DFT results

compound & symmetry & method & mean Bader basin volume (W) [Å³] & mean Bader basin volume (Ta) [Å³] & mean Bader basin volume (S) [Å³] \\
\hline
Ta4WS8 & P63/mmc & r2SCAN meta-GGA & 14.2 & 13.2 & 21.0 \\